Computed values

Within r2SCAN, carbon at a Σ13 (431)[-111] symmetrical tilt grain boundary in body-centered cubic tungsten (interstitial, 3.91 solute atoms/nm²) (remark: the solute changed the boundary's structure) is found to have a nearest-neighbour C–W spacing (minimum) of 2.19 angstrom, a d_min(C-C) of 2.74 angstrom, a Bader charge q_B of the C impurity of -1.47 e and a Δδ_n (normal expansion, relative to clean GB) of 0.03 angstrom.